DFT results

compound	symmetry	method	electron band mass [m_0]
KInF3	C2/m	DFT (r2SCAN)	0.85